{"formula": "gas-phase dissociative ionization e⁻ + Pt(OH)(acac) → Pt(acac) + OH⁺ + 2 e⁻", "case": "acac: acetylacetonato", "xc": "B2GP-PLYP-D3(BJ)//ωB97X-D3(BJ)", "remark": "not checked against measurements", "thermochemical threshold energy at 0 K [eV]": 16.54}
{"formula": "Al2SbAs", "sg": "P-4m2, No. 115", "case": "Re dopant on an Al site (ReAl), an ordered alloy", "xc": "DD-RSH-CAM", "remark": "spin-orbit coupling matters here, and is left out; less sure for a partly filled d or f shell; a charge may not be stable", "transition level above valence band (+2/+1) [eV]": 0.03, "transition level below conduction band (+2/+1) [eV]": 1.40, "transition level above valence band (0/-1) [eV]": 1.37, "transition level below conduction band (0/-1) [eV]": 0.06}
{"formula": "Mo", "sg": "Im-3m, No. 229", "case": "ordered alloy formed by replacing 1 out of every 16 Mo atoms with V, neutral Mo15V cell of symmetry Pm-3m, in tension along [100], other stresses relaxed", "xc": "DFT (PBEsol)", "remark": "not checked against measurements; earlier instabilities weren't tested; too small to tell from the k-mesh's error", "change in the ideal tensile strength from the pure host's [%]": -0.9}
{"formula": "TaN", "sg": "P-62m", "case": "dissolved Mn, rich limits set by the pure elements or spontaneous vacancies, ignoring other compounds", "xc": "PBEsol on r²SCAN geometries", "remark": "the same calculation in r2SCAN missed its lab check; may not be converged with the cell's size; this route is in doubt", "equilibrium activation energy of diffusion by Ta vacancies, from its most stable site (Ta-rich) [eV]": 7.62, "equilibrium activation energy of diffusion by Ta vacancies, from its most stable site (N-rich) [eV]": 4.93}
{"formula": "MgZn3Se4", "sg": "P-43m, No. 215", "case": "Gd dopant on a Zn site (GdZn), an ordered alloy", "xc": "r²SCAN with HSE06 band edges + a hydrogenic model with r²SCAN's band mass", "remark": "the host's gap may be too narrow; this method missed its lab check; 4f levels left out", "transition level above valence band (+1/0) [eV]": 2.61, "transition level below conduction band (+1/0) [eV]": 0.03}
{"formula": "amorphous Ga-Zn-O with Ga:Zn = 1:2", "case": "Ga atom (bonded to 4 O; 3.78 Å from the defect) at an O vacancy holding one H (charge +1; as H on metal; the missing O was bonded to 3 Ga; nearest metals Ga at 1.8 Å, Ga at 1.9 Å, Ga at 2.5 Å, Zn at 3.4 Å and Zn at 3.6 Å)", "xc": "LAK on r²SCAN geometries", "remark": "such values missed their lab check; a learned potential made the glass; includes a lasting rearrangement of the glass", "quadrupole coupling C_Q of ⁷¹Ga [MHz]": 23.4}
{"formula": "bare beta-Si3N4 (0001)", "case": "band of the antisymmetric Si-N stretch of N bonded to three Si (mixed with the skeletal bend at Si bonded to four N; the lower in wavenumber of 2 such; one mode per cell) at the reacting site after the step SiMe3(NMe2) → SiMe3* + NMe2*, 1.5 nm² cell", "xc": "r²SCAN+rVV10", "remark": "the product may have lower forms", "mean length of the stretching bonds [Å]": 1.771, "Cartesian force constant between the bond's two atoms (along the bond) [eV/Å²]": 13.2, "share of the named motion in the band [%]": 44}
{"formula": "Ag_i in amorphous Ru46W28N26", "case": "relaxed from the largest voids, mean over sites", "xc": "DFT (r2SCAN)", "remark": "a learned potential made the glass", "Bader charge of Ag (at rest) [e]": 0.04, "Bader volume of Ag (at rest) [Å³]": 16.2, "magnetic moment of Ag (at rest) [μB]": 0, "distance from Ag to its nearest atom (at rest) [Å]": 2.47}
{"formula": "amorphous oxide with a metal composition of In:Ga:Zn = 5:1:3", "case": "O atom (neighbours Ga at 1.79 Å (which has 3 O), In at 2.04 Å (4 O), Zn at 2.09 Å (3 O); 1.66 Å from the defect) at an O vacancy holding one H (charge 0; as H on metal; the missing O was bonded to 1 Ga and 2 Zn; nearest metals Zn at 1.6 Å, Zn at 2.0 Å, Ga at 2.3 Å, In at 3.1 Å and Ga at 3.4 Å)", "xc": "DFT (r2SCAN)", "remark": "not checked against measurements; a learned potential made the glass; it may ionize in a larger cell; this form is never the stable one in HSE06", "isotropic ¹⁷O hyperfine coupling [MHz]": -63.0, "principal ¹⁷O hyperfine value (smallest in size) [MHz]": -49.4, "principal ¹⁷O hyperfine value (middle in size) [MHz]": -50.6, "principal ¹⁷O hyperfine value (largest in size) [MHz]": -89.1}
{"formula": "Si(100)-(2×1), with one F on each dimer atom", "case": "etch step (*Si)2SiF2 + Br(g) → (*Si)SiBrF2 + *Si• (Br• breaking the Si-Si back bond; once the site has reacted with 1 F2), 1.18 nm² cell", "xc": "r²SCAN+rVV10", "remark": "not checked against measurements; the path was followed in a higher electronic state; without the halogen atom's spin-orbit coupling", "reaction energy (from the separated reactants to the product) [eV]": -1.49}
{"formula": "rearranged form of amorphous HfO2 with F", "case": "recoil ejection of HfF from the surface, kick along the outward normal to the group HfF as a whole, which has 2 Hf-O and 3 Hf-F bonds to the surface and whose Hf lies 1.90 Å below the highest atom, 1.19 nm² cell at 0 K, one trajectory after a recoil of 17.19 eV, the departing fragment being the kicked atoms with any ligands that hung on them, less any that have broken away", "xc": "r²SCAN molecular dynamics", "remark": "a learned potential made the glass", "force pulling the departing fragment back (at 168.64 fs) [eV/Å]": 1.16, "force pulling the departing fragment back (at 215.41 fs) [eV/Å]": 0.38}
{"formula": "cubic Y2O3", "sg": "Ia-3", "case": "Cu on Y's site, on the Y site with 6 O neighbours at a mean 2.28 Å, net spin 1 μB at charge -1 and 0 μB at charge -2", "xc": "hybrid DFT (HSE06)", "remark": "it has rearranged away from the named sites; such values missed their lab check", "relaxation energy (charge -1, from the geometry of charge -2) [eV]": 1.59, "Huang Rhys factor (charge -1, from the geometry of charge -2)": 54, "effective phonon energy (charge -1, along the -1/-2 configuration coordinate) [meV]": 26, "relaxation energy (charge -2, from the geometry of charge -1) [eV]": 1.59, "Huang Rhys factor (charge -2, from the geometry of charge -1)": 61, "effective phonon energy (charge -2, along the -1/-2 configuration coordinate) [meV]": 23}
{"formula": "c-BN", "case": "C–vacancy defect pair (CB–VB), charge 0, spin 1, about Cs symmetry, nucleus: B with 4 N at 1.51 to 1.58 Å, 1.51 Å from the atom with the most spin", "xc": "r²SCAN on HSE06 geometries", "remark": "in a test radical the isotropic part was over 25% off the all-electron value", "isotropic ¹¹B hyperfine coupling a [MHz]": -9.65, "axial ¹¹B hyperfine coupling b (A∥ = a + 2b) [MHz]": 1.09}
{"formula": "Ru(EtCp)2 adsorbed on bare TiN(111), ending in Ti", "case": "coverage 0.68 per nm², reacted: split into RuC14H16 (on Ti) and 2 × H (on Ti), 3 Ru-C and 3 C-H bonds opened and 1 Ru-H bond formed", "xc": "vdW-DF2", "remark": "the same calculation in r2SCAN+rVV10 missed its lab check; other products may be lower", "reactive adsorption energy from the gas (negative if exothermic) [eV]": -5.70}
{"formula": "uncoated rutile-phase TiO2(110)", "case": "ordered monolayer of the sulfonic acid C12H26O3S (R-SO3H → RSO3* + H*, R = dodecyl, H* on a surface anion), 3.49 molecules per nm², 2 per cell", "xc": "BEEF-vdW on rev-vdW-DF2 geometries", "remark": "this kind of calculation missed its lab check; sensitive to the slab's thickness; such changes were mostly too negative", "change in work function on coating (the step in the vacuum level, with no band bending) [eV]": -0.79}
{"formula": "TiSi2", "sg": "Cmcm, No. 63", "case": "Ir diffusion by exchange with a vacancy, on Ti's site, paired with a vacancy of Ti, axes a < c < b", "xc": "optB86b-vdW on r²SCAN geometries", "remark": "not checked against measurements", "solute-vacancy binding energy (positive if they attract) [eV]": 0.16}
{"formula": "amorphous In-Ga-O with In:Ga = 1:5", "case": "60 Ga atoms, defect-free, quenched sample 6", "xc": "r²SCAN with semicore states", "remark": "such values missed their lab check; a learned potential made the glass", "mean size of the quadrupole coupling C_Q of ⁷¹Ga (over all) [MHz]": 17.1, "mean size of the quadrupole coupling C_Q of ⁷¹Ga (over the 41 bonded to 4 O) [MHz]": 17.6, "mean size of the quadrupole coupling C_Q of ⁷¹Ga (over the 19 bonded to 5 O) [MHz]": 16.0}
{"formula": "Co at the Σ9 (221)[1-10] symmetric tilt boundary in face-centred cubic Rh", "case": "substituting for Rh, 4.62 solute atoms per nm²", "xc": "DFT (LDA)", "magnetic moment of the Co solute [μB]": 1.39}
{"formula": "amorphous oxide with a metal composition of In:Ga:Zn = 3:2:1", "case": "O atom (neighbours Zn at 1.92 Å (which has 5 O), In at 2.14 Å (5 O), In at 2.28 Å (6 O), In at 2.44 Å (5 O)), defect-free, quenched sample 4, 1 eV broadening, energy scale calibrated to ZnO's measured peak", "xc": "r²SCAN with half a core hole", "remark": "such values missed their lab check; a learned potential made the glass", "onset of the O K-edge absorption (where the cross-section reaches 0.25 Mb) [eV]": 531.50, "centroid of the O K-edge absorption (over 528 to 548 eV) [eV]": 538.40, "peak energy of the O K-edge absorption (1st of 4 peaks) [eV]": 534.2, "peak energy of the O K-edge absorption (2nd of 4 peaks) [eV]": 536.5, "peak energy of the O K-edge absorption (3rd of 4 peaks) [eV]": 540.4, "peak energy of the O K-edge absorption (4th of 4 peaks) [eV]": 544.3}
{"formula": "CdF2(111) facet", "case": "reaction Cd* + 2 F* + TMEDA(g) → Cd vacancy + CdF2(TMEDA)(g) (TMEDA = tetramethylethylenediamine) at a top Cd atom (originally bonded to 7 F), 1.50 nm² cell", "xc": "r²SCAN+rVV10", "remark": "not checked against measurements", "overall reaction energy per atom removed [eV]": 3.12}
{"formula": "uncoated rutile-phase GeO2(110)", "case": "ordered monolayer of the phosphonic acid C10H6F17O3P (R-PO(OH)2 → RPO3H* + H*, R = 1H,1H,2H,2H-perfluorodecyl, H* on a surface anion), 3.74 molecules per nm², 2 per cell", "xc": "r²SCAN+rVV10 on rev-vdW-DF2 geometries", "remark": "this kind of calculation missed its lab check; sensitive to the slab's thickness; such changes were mostly too negative; a proton has passed between the heads, so the equation gives their average form", "change in work function on coating (the step in the vacuum level, with no band bending) [eV]": -0.73}
{"formula": "the aqueous cleavage of the Ge-Ge bond of GeH(GeH3)2-GeH3 (a cluster model of germanium) by HF2⁻ with NH4⁺", "case": "3 further explicit waters, etchant at 1 mol/L, its parts already together, direct path with no adduct", "xc": "PBE0-D3(BJ)/SMD//B3LYP-D4", "remark": "this method missed its lab check; no saddle was found, so a constrained structure stands in for it", "Gibbs energy of the first transition state relative to the separated reactants (Ge-F forms and Ge-Ge breaks, 25 °C) [kJ/mol]": 163.6}
{"formula": "hydroxylated α-Al2O3(0001) surface with 15.3 bridging OH groups per nm²", "case": "band of the Mo-O stretch of O bonded to Al and Mo (one mode per cell) at the reacting site before the step O-MoCl4* + H2O → O-MoCl3(OH)* + HCl (earlier: MoCl5 binds at O-H and loses Cl as HCl), 1.4 nm² cell", "xc": "r²SCAN+rVV10", "mean length of the stretching bonds [Å]": 1.709, "Cartesian force constant between the bond's two atoms (along the bond) [eV/Å²]": 42.2}
{"formula": "hydroxylated wurtzite ZnO(0001) with a bridging OH density of 5.6 × 10¹⁴ cm⁻²", "case": "surface O atom (bonded to 2 H and Zn; donating 2 H bonds to O; 0.6 Å above the adsorbate-free surface's top heavy atom) beside reacted SiH2Cl2 (split into ClH2Si (on O) and Cl (on Zn)), coverage 0.92 per nm²", "xc": "PBEsol ΔSCF on r²SCAN+rVV10 geometries", "remark": "its lab check passed, but had no case like this; the slab has an unscreened polarization field; the slab's own field lowers the top's lines by roughly 0.2 eV against the substrate's; other products may be lower", "core-level O 1s binding energy (from the vacuum level of the adsorbate-free surface, calibrated to one measured line) [eV]": 535.82, "core-level O 1s binding-energy shift (relative to the substrate's own line) [eV]": 2.30}
{"formula": "amorphous Ga-Zn-O with Ga:Zn = 2:1", "case": "O atom (bonded to 2 Ga and 1 Zn; 2.84 Å from the defect) at an O vacancy with two H 3.4 and 5.8 Å away (charge +2; as one H on metal and a hydroxyl; the missing O was bonded to 2 Ga and 1 Zn; the metals nearest to the vacant site are Ga at 1.7 Å, Ga at 2.0 Å, Zn at 2.2 Å, Ga at 3.3 Å and Zn at 3.4 Å)", "xc": "HSE06 on r²SCAN geometries", "remark": "such values missed their lab check; a learned potential made the glass; includes a lasting rearrangement of the glass", "quadrupole coupling C_Q of ¹⁷O [MHz]": 6.03}
{"formula": "α-cristobalite SiO2(101) with a single-silanol density of 4.9 nm⁻²", "case": "reaction O-AlMe(OH)* + H2O → O-Al(OH)2* + CH4 (co-reactant's ligand exchange; following O-H* + AlMe3 → O-AlMe2* + CH4 and then O-AlMe2* + H2O → O-AlMe(OH)* + CH4; the grafted Al is bonded to one O and one OH of the surface), 1.63 nm² cell", "xc": "transition-state theory on HSE06-D3(BJ)//r²SCAN+rVV10 with a ωB97M-V cluster correction", "remark": "r2SCAN+rVV10 missed its lab check on barriers", "log10 of the rate constant of crossing the barrier in s⁻¹ (from the adsorbed state, 400 °C)": 2.3}
{"formula": "Ir(Me-amd)(CO)2 adsorbed on Ir(111) precovered with 7.4 Si per nm²", "case": "1.61 nm² cell, Me-amd: N,N'-dimethylacetamidinate", "xc": "RPBE//rev-vdW-DF2", "remark": "the same calculation in rev-vdW-DF2 missed its lab check on clean surfaces; the surface itself rearranges", "adsorption energy (negative if bound) [eV]": -1.36}
{"formula": "free-standing (001) slab of monoclinic (P21/c) ZrO2 with 6 cation layers", "case": "2×1 cell, bare, doped with 1 Zn for Zr and 1 O vacancy per 54 Å² cell, dopants in the outermost cation layer", "xc": "r²SCAN on r²SCAN+rVV10 geometries", "remark": "not checked against measurements", "solution energy (taking up wurtzite ZnO and giving off monoclinic ZrO2) [eV per Zn]": -0.103, "change on doping in the vacuum-level step (face near the dopants minus far face) [eV]": -0.57}
{"formula": "bixbyite In2O3", "sg": "Ia-3", "case": "C on O's site next to Ga on In's site, in its lowest form at each charge", "xc": "DD-r²SCAN", "remark": "not checked against measurements", "lowest principal value of the elastic dipole (positive if it expands the crystal) (charge +2, Fermi level at the valence band top) [eV]": 3.0, "middle principal value of the elastic dipole (positive if it expands the crystal) (charge +2, Fermi level at the valence band top) [eV]": 9.7, "highest principal value of the elastic dipole (positive if it expands the crystal) (charge +2, Fermi level at the valence band top) [eV]": 20.5}
{"formula": "a free-standing (010) film of 6 cation layers cut from polar orthorhombic (Pca21) Hf0.5Zr0.5O2", "case": "polar axis c, Hf and Zr in alternate planes, with 2 × (O added as a peroxide) on each face per 27 Å² cell", "xc": "r²SCAN+rVV10", "remark": "not checked against measurements", "mean cation Bader charge in cation layer 1 (counted from the face with the higher vacuum level) [e]": 2.59, "mean cation Bader charge in cation layer 2 (counted from the face with the higher vacuum level) [e]": 2.67, "mean cation Bader charge in cation layer 3 (counted from the face with the higher vacuum level) [e]": 2.67, "mean cation Bader charge in cation layer 4 (counted from the face with the higher vacuum level) [e]": 2.67, "mean cation Bader charge in cation layer 5 (counted from the face with the higher vacuum level) [e]": 2.67, "mean cation Bader charge in cation layer 6 (counted from the face with the higher vacuum level) [e]": 2.66}
{"formula": "2H-MoTe2", "sg": "P63/mmc", "case": "Be on Mo's site, with the pure elements as reservoirs", "xc": "hybrid DFT (HSE06)", "remark": "a hybrid suits this metal reservoir poorly; not checked against measurements", "formation energy with Fermi level in mid gap [eV]": 2.89, "most stable charge with Fermi level in mid gap [e]": -1, "formation energy with Fermi level at valence band top (charge +1) [eV]": 2.92, "formation energy with Fermi level at valence band top (charge -1) [eV]": 3.50, "formation energy with Fermi level at valence band top (charge -2) [eV]": 4.38}
{"formula": "free-standing (001) slab of monoclinic (P21/c) ZrO2 with 6 cation layers", "case": "2×1 cell, bare, doped with 2 Sm for Zr and 1 O vacancy per 54 Å² cell, dopants in the second cation layer", "xc": "one-shot HSE06 on r²SCAN+rVV10 orbitals and geometries", "remark": "the same calculation in r2SCAN+rVV10 missed its lab check; includes a lasting rearrangement of the host; the doped film is only metastable with the dopants in the middle; includes a rearrangement of a face with the dopants in the middle", "segregation energy from the film's middle (negative if favorable) [eV per Sm]": -0.634}